First-principles data

| Crystal | System | Theory | Remark | E_seg relative to a substitutional site in bulk CuAl2 (negative if bound) [eV] |
|---|---|---|---|---|
| substitutional Co on the Al sublattice at the Σ5 (310)/[001] STGB in θ-CuAl2 | one Al atom replaced by solute per 0.91 nm² of GB, 1.6 Å from the boundary plane | r2SCAN | not checked against measurements | -0.11 |